When Ga2CrO5 (space group Pnnm) is calculated with r²SCAN+U, the net moment is 0.00 μB per atom.
We ran r²SCAN+rVV10 on monoclinic LaVS4 (space group P21/c) and found that its net moment is 0.00 μB per atom.
We ran r²SCAN on Ca3LaAlAs4 (space group Pnnm) and found that its net moment is 0.00 μB per atom.
We ran r²SCAN+rVV10 on monoclinic AgZnBSe3 (space group Cc) and found that its net moment is 0.00 μB per atom.
When monoclinic CuRu2OI6 (space group P2/m) is calculated with r²SCAN+rVV10 (remark: the magnetic order is undecided), the net moment is 0.01 μB per atom.
When trigonal ordered Na0.5Li1.5SrS2 (space group P3m1) is calculated with r²SCAN+rVV10, the net moment is 0.00 μB per atom.
We ran r²SCANh on CsIO3 (space group P21/m) and found that its net moment is 0.00 μB per atom.
When DyYb (space group R-3m) is calculated with r²SCAN (remark: 4f moments left out), the net moment is 0.00 μB per atom.
When monoclinic V5Ru2Pt3 (space group C2/m) is calculated with r²SCAN, the net moment is 0.00 μB per atom.
When Co2B2O3Se3 (space group P1) is calculated with r²SCAN+rVV10, the net moment is 0.01 μB per atom.
We ran HSEsol on MgSiSb2 (space group I-42d) and found that its net moment is 0.00 μB per atom.
We ran r²SCAN+rVV10 on CoGaSb2 (space group Cm) and found that its net moment is 0.00 μB per atom.
When tetragonal ordered SrCaFe3RuGe0.5Si3.5 (space group P4mm) is calculated with r²SCAN (remark: the magnetic order is undecided), the net moment is 0.00 μB per atom.
We ran r²SCAN+rVV10 on monoclinic LaBiPdS5 (space group P21/c) and found that its net moment is 0.00 μB per atom.
We ran r²SCAN on orthorhombic Li2BaFeAlAs3 (space group Pmmn) and found that its net moment is 0.00 μB per atom.
When monoclinic Bi2S5 (space group P21) is calculated with r²SCAN+rVV10, the net moment is 0.00 μB per atom.
We ran r²SCAN on tetragonal SrTiF6 (space group I4/m) and found that its net moment is 0.00 μB per atom.
When Sr2YAlO5 (space group C2/m) is calculated with r²SCAN+rVV10, the net moment is 0.00 μB per atom.
When TaCrC (space group P4/nmm) is calculated with r²SCAN, the net moment is 0.00 μB per atom.
When triclinic Ag2ZnSnS3 (space group P1) is calculated with r²SCAN+rVV10, the net moment is 0.00 μB per atom.
We ran r²SCAN on rhombohedral MnNbS2 (space group R3m) and found that its net moment is 1.00 μB per atom.
When NbMoC (space group Fdd2) is calculated with r²SCAN, the net moment is 0.00 μB per atom.
When trigonal BiRhRuO6 (space group P312) is calculated with r²SCAN, the net moment is 0.22 μB per atom.
When rock-salt CoO (space group Fm-3m) is calculated with r²SCAN, the net moment is 0.00 μB per atom.
When GaMo3N5 (space group P-6m2) is calculated with r²SCAN, the net moment is 0.00 μB per atom.
We ran r²SCAN+rVV10 on monoclinic Bi2IrO7 (space group Pc) and found that its net moment is 0.00 μB per atom.
We ran HSE06 on hexagonal Na2Mg6(CO3)7 (space group P-62c) and found that its net moment is 0.00 μB per atom.
We ran r²SCAN+U on monoclinic RuV2O5 (space group P2/c) and found that its net moment is 0.38 μB per atom.
We ran r²SCAN+U on RbFeO2 (space group P212121) and found that its net moment is 0.00 μB per atom.
We ran r²SCAN on Fe2Ru3RhSn2 (space group P-4m2) and found that its net moment is 1.15 μB per atom.
We ran r²SCAN on monoclinic LaPtNbO6 (space group Pc) and found that its net moment is 0.00 μB per atom.
When monoclinic Cu5GaO3S (space group P21/c) is calculated with r²SCAN+rVV10, the net moment is 0.00 μB per atom.